formula & system & method & remark & result \\
\hline
near-interface Pt_Si in the Si3N4/Si(001) system & depth in Si = 3.9 Å, relative to interface 1 & TASK & one site in one model; one charge is only metastable & Fermi energy relative to the Si VBM at which charge states +2 and +1 are equally stable -0.65 eV; Fermi energy relative to the Si VBM at which charge states +1 and 0 are equally stable -0.11 eV; Fermi energy relative to the Si VBM at which charge states -1 and -2 are equally stable 1.26 eV \\
P on Si's site near the interface of SiO2 on Si(001) (model 3) & interface 2, depth 1.5 Å into a-SiO2, 4 oxygen neighbors & TASK & one site in one model; one charge is only metastable; includes a wider rearrangement of the stack; the same calculation in HSE06 missed its lab check & Fermi energy relative to the Si VBM at which charge states +1 and 0 are equally stable 1.55 eV \\
P_Si–H complex near the Si(001)/HfO2 interface & at a depth of 8.5 Å in Si, measured from interface 1 between its upper (001) face and HfO2 & TASK & one site in one model; one charge is only metastable; the passivant doesn't stay bonded at the defect; the same calculation in HSE06 missed its lab check & Fermi energy relative to the Si VBM at which charge states +1 and 0 are equally stable -0.03 eV \\
Si vacancy containing 2 H atoms close to the interface between Si2N2O and the underlying Si(001) & depth in Si = 3.5 Å, relative to interface 1 & r²SCAN & one site in one model; one charge is only metastable; the same calculation in HSE06 missed its lab check & Fermi energy relative to the Si VBM at which charge states -1 and -2 are equally stable 1.03 eV \\
V_O+N near the interface of the La-doped HfO2/SiO2 stack on Si(001) & depth 0.2 Å in the amorphous HfO2, from interface 2 (the first interface between SiO2 and HfO2) & HISS & one site in one model; one charge is only metastable; the same calculation in HSE06 missed its lab check & Fermi energy relative to the Si VBM at which charge states +1 and 0 are equally stable -1.66 eV \\
O vacancy near the interface in ZrO2/SiO2/Si(001) & 1.8 Å inside the amorphous ZrO2 layer from interface 3 (second SiO2/ZrO2 boundary), 3 Zr neighbours bonded & HISS & one site in one model; one charge is only metastable; the glass itself may hold the carrier; the same calculation in HSE06 missed its lab check & Fermi energy relative to the Si VBM at which charge states +1 and 0 are equally stable 1.45 eV \\